Simulation summary

baddeleyite-type HfO2, lanthanum–indium complex (LaHf–InHf), charge -1, spin 1/2, about C1 symmetry, nucleus: O with 1 Hf at 2.06 Å, 1 In at 2.08 Å, 1 O at 2.12 Å and 1 La at 2.35 Å, 2.12 Å from the atom with the most spin by PBEsol on HSE06 geometries (remark: this charge is never the stable one) -> isotropic ¹⁷O hyperfine coupling a -41.2 MHz, axial ¹⁷O hyperfine coupling b (A∥ = a + 2b) -66.0 MHz, quadrupole coupling eQVzz/h of ¹⁷O -5.79 MHz, net spin on the atom (in its Voronoi cell) 0.415 electrons
theta-Al2O3, nitrogen–magnesium complex (NO–MgAl), charge +1, spin 1/2, on the O site with 3 Al at a mean 1.83 Å and the Al site with 6 O at a mean 1.93 Å, about C1 symmetry, nucleus: O with 3 Al at 1.76 to 1.88 Å, 2.56 Å from the atom with the most spin by DD-PBE0 on HSE06 geometries -> isotropic ¹⁷O hyperfine coupling a -8.45 MHz, axial ¹⁷O hyperfine coupling b (A∥ = a + 2b) -4.50 MHz, quadrupole coupling eQVzz/h of ¹⁷O 2.98 MHz, net spin on the atom (in its Voronoi cell) 0.024 electrons
monoclinic ZrO2 (P21/c, No. 14), nitrogen–gallium complex (NO–GaZr), charge -1, spin 1/2, on the O site with 3 Zr at a mean 2.09 Å, about C1 symmetry, nucleus: O with 4 Zr at 2.13 to 2.30 Å, 3.06 Å from the atom with the most spin by DD-PBE0 on HSE06 geometries (remark: this charge is never the stable one) -> isotropic ¹⁷O hyperfine coupling a -4.28 MHz, axial ¹⁷O hyperfine coupling b (A∥ = a + 2b) -2.02 MHz, quadrupole coupling eQVzz/h of ¹⁷O -0.70 MHz, net spin on the atom (in its Voronoi cell) 0.012 electrons
ordered Hf0.5Zr0.5O2 (Pc, No. 7), tantalum atom occupying a hafnium lattice site (TaHf), polar orthorhombic phase, Hf and Zr in alternate (001) planes, charge -1, spin 1, about C1 symmetry, nucleus: O with 2 Zr at 2.12 to 2.25 Å, 1 Hf at 2.16 Å and 1 Ta at 2.17 Å, 2.17 Å from the atom with the most spin by PBEsol on HSE06 geometries -> isotropic ¹⁷O hyperfine coupling a 0.61 MHz, axial ¹⁷O hyperfine coupling b (A∥ = a + 2b) 2.04 MHz, quadrupole coupling eQVzz/h of ¹⁷O -1.77 MHz, net spin on the atom (in its Voronoi cell) 0.076 electrons